{"compound": "slab model of the tetragonal ZrO2 (001) surface (P42/nmc, free-standing, 6 cation layers)", "system": "indexing cell: 3.6 × 3.6 × 5.2 Å, surface substitution: O → 2 F, count on each face: 2 per 26 Å² cell", "method": "HSE06 on r2SCAN+rVV10 geometries", "remark": "not checked against measurements", "parent bulk phase energy with the monoclinic (P21/c) bulk set to zero [meV per cation]": 95.3}
{"compound": "hafnium diphosphide", "space_group": "Pnma, no. 62", "method": "optB88-vdW//rev-vdW-DF2", "remark": "not checked against measurements", "formation enthalpy at 298 K including harmonic vibrational contributions, with solid Hf and black phosphorus as reference states [eV atom⁻¹]": -0.943}
{"compound": "the gas-phase reaction Hf(NMe2)4(thf) → Hf(NMe2)4 + THF", "system": "thf: tetrahydrofuran", "method": "PBE0-D3(BJ)", "R(Hf-O_LG) in the reactant, LG = leaving group [Å]": 2.464, "total Wiberg-Mayer bond order to the dissociating ligand": 0.20, "compliance-based force constant of the bond that breaks [N/m]": 41, "net charge on the dissociating ligand in the undissociated reactant from Bader analysis [e]": 0.01, "ΔE_elec for dissociation into unrelaxed fragments [kJ mol⁻¹]": 84}
{"compound": "free-standing wz-AlN(11-20) (bulk space group P6_3mc, thickness of 12 cation layers)", "system": "uncovered surfaces", "method": "r2SCAN+rVV10", "remark": "not checked against measurements", "surface formation energy (mean of both faces) [J/m2]": 2.74, "ΔE vs. bulk WZ (P63mc) [meV per cation]": 381.0, "unsigned vacuum potential jump ΔV_vac between opposite faces [eV]": 0.00}
{"compound": "beta-silicon nitride", "system": "N on the Si site (N(Si)), charge -2, spin 1/2, about C1 symmetry, nucleus: Si with 4 N at 1.72 to 1.78 Å, 2.6 Å from the atom with the most spin", "method": "PBEsol on HSE06 geometries", "remark": "the isotropic part lacks core polarization", "isotropic hyperfine constant a(²⁹Si) [MHz]": 2.30, "silicon-29 dipolar hyperfine coupling constant (A∥ − A_iso)/2 [MHz]": -0.93}
{"compound": "alpha-quartz silica", "space_group": "P3221, no. 154", "system": "As-N pair (As(Si)–N(O)), charge 0, atom: N with 1 As at 1.66 Å and 1 Si at 1.67 Å, part of the defect", "method": "r2SCAN ΔSCF", "remark": "such values missed their lab check", "N 1s XPS chemical shift vs. N on the O site (q = -1) [eV]": 2.92, "N 1s BE shift due to initial-state effects, relative to the N-on-O defect at q = -1 [eV]": 3.13, "N 1s XPS shift due to final-state effects (referenced to nitrogen substituting for oxygen in the -1 charge state) [eV]": -0.21}
{"compound": "gaseous AcOMe⁺", "system": "doublet, cation of: methyl acetate", "method": "ωB97X-D3(BJ)", "least positive CH3 fragment charge (Hirshfeld) [e]": 0.30, "maximum Hirshfeld group charge q_max(CH3) [e]": 0.33, "minimum Hirshfeld charge on a single O atom [e]": -0.03, "most positive Hirshfeld charge on a single O atom [e]": 0.10, "charge from Hirshfeld population analysis on the C atom with no H attached [e]": 0.29, "min. Hirshfeld spin pop., single CH3 unit": 0.01}
{"compound": "Mg and Ge co-doped wurtzite GaN (8.33% and 8.33% of cation sites, respectively)", "system": "cell and ions relaxed to zero stress, single Ga40Mg4Ge4N48 SQS cell", "method": "r2SCAN+rVV10", "effective coordination number of gallium": 3.9, "mean bond distance of Ga to its bonded neighbours [Å]": 1.942, "effective coordination number of magnesium": 4.0, "mean bond distance of Mg to its bonded neighbours [Å]": 2.034, "effective coordination number of germanium": 4.0, "mean bond distance of Ge to its bonded neighbours [Å]": 1.883}
{"compound": "the gas-phase dissociative ionization e⁻ + TeH(SMe) → Te(SMe)⁺ + H + 2 e⁻", "method": "B2GP-PLYP-D3(BJ)//ωB97X-D3(BJ)", "remark": "not checked against measurements; a ground state's spin is unsure", "thermochemical onset at 0 K [eV]": 10.56}
{"compound": "pair of neutral Ge and I atoms in vacuum", "system": "lowest-energy electronic solution found", "method": "scalar-relativistic r2SCAN", "highest occupied molecular orbital (HOMO) energy at r = 2.2 Å [eV]": -3.95}
{"compound": "amorphous mixed oxide of indium, gallium and zinc in the atomic proportions 2:1:2", "system": "O atom (bonded to 2 In and 1 Ga; 3.92 Å from the defect) at interstitial H (charge -1; as H on metal; nearest metals In at 1.8 Å, Zn at 1.8 Å, In at 3.0 Å, Zn at 3.1 Å and Zn at 3.2 Å)", "method": "HSE06 on r2SCAN geometries", "remark": "such values missed their lab check; a learned potential made the glass; usually not the lowest form at this charge", "¹⁷O C_Q [MHz]": 5.59}
{"compound": "Re at the Σ7 [-111] symmetric tilt boundary with a (321) boundary plane in bcc Mo", "system": "one segregated atom for every 0.93 nm² of boundary", "method": "DFT-r2SCAN", "remark": "this method missed its lab check", "impurity segregation energy from substitutional solution in bulk molybdenum, energetically most favourable site (negative if bound) [eV]": -0.36}